* SnPt2S4Se2 in No. 156, ε_biax = +1.5% in the (0001) plane: HSE06+D3 strain along the (0001) plane normal -2.491 %
* KNa2YCl6 in No. 146, ε_biax = -3% in the (0001) plane: HSE06 strain along the (0001) plane normal 2.987 %
* MgHg4S2Se3 in R3m, -1.5% biaxial strain in the (0001) plane: r2SCAN strain along the (0001) plane normal 1.364 %
* Sn2Ge2Si3 in No. 160, ε_biax = -0.8% in the (0001) plane: r2SCAN strain along the (0001) plane normal 0.319 %
* CdSnS in P3m1, -1.2% biaxial strain in the (0001) plane: r2SCAN strain along the (0001) plane normal 1.113 %
* Bi5SbS4Te5 in No. 156, ε_biax = -1% in the (0001) plane: HSE06+D3 strain along the (0001) plane normal 1.065 %
* Sc2SeTe2 in No. 166, ε_biax = +0.8% in the (0001) plane: r2SCAN+rVV10 strain along the (0001) plane normal -0.437 %
* Nb4CoPtAl6 in No. 164, ε_biax = -2.4% in the (0001) plane: r2SCAN strain along the (0001) plane normal 1.723 %